crystal, space group, functional, cell volume per atom [Å3/atom]
RbGeF₃, P2₁/m, r²SCAN, 20